At the hybrid DFT (HSE06) level, BaB2Se6 (space group Cmce) shows an optical permittivity ε_opt of 5.39, an index of refraction of 2.32, a birefringence of 0.236, a below-bandgap Fresnel reflectance of 0.158 and an electronic part of the polarisability (α_el) of 32.8 Å³ per formula unit.